GGA-PBEsol predicts that C substituting for Ga in chalcopyrite AgGaS2 (space group I-42d) (1 in 8) has a substitution energy of 5.5 eV.
PET-OMat-S (machine-learned potential) gives a Sb-for-Te substitution in RbCsTeSe (space group #156) (sublattice concentration 1/9) a substitution energy of 1.4 eV.
DD-PBE0 gives Fr2KCl3 (space group P-3m1) a calculated E_gap of 7.5 eV.
HSE12s predicts that Sn2Pd3Mg2 (space group #160) has a DOS near EF (about ±0.4 eV) of 0.321 states/eV per atom.
SevenNet-0 (machine-learned potential) gives a neutral Sc vacancy (site 4 of 4) in Sc4InGa3N8 (space group P3m1) (48-atom cell, from the pure elements) a formation enthalpy of 8.5 eV.
r2SCAN meta-GGA gives a P-for-S substitution (next to 1 Ag, 1 Ge and 2 Rh) in RhAgGeS4 (space group #74) (sublattice concentration 1/16) (remark: doubtful: the moment doesn't fit the electron count, so bands are partly filled on this k-mesh) a total spin magnetic moment of the cell of 0.546 μ_B and a maximum local spin moment of 0.101 μ_B.
r2SCAN meta-GGA gives Co2Rh (space group #129) a DOS near EF (about ±0.2 eV) of 1.086 states/eV per atom, an electron spin polarization in an energy window around EF of -40.61 % and a maximum local spin moment of 2.000 μ_B.
HSEsol predicts that the (010) surface plane of InSc2Y3N6 (space group #65) (thickness t = 21.3 Å) (remark: doubtful: it includes the strain energy of another functional's geometry) has a surface energy σ of 1.2 J m-2.
HISS gives the (100) surface plane of LiCsCl2 (space group #129) (thickness t = 12.1 Å) a calculated lowest direct bandgap of 6.637 eV.
rVV10 predicts that Se substituting for Te (4-fold site) in PdTe4 (space group Pmna) (1 in 32) has a substitution energy of 0.1 eV.
HSE06+D3 gives P2S3 (space group #31) an atomic volume of 26 Å³/atom.
r2SCAN meta-GGA predicts that a Bi-for-Cu substitution (4-fold site) in dolerophanite (Cu2SO5) (12.5% Bi-doped) has a total spin magnetic moment of the cell of 6 μ_B and a maximum local spin moment of 0.691 μ_B.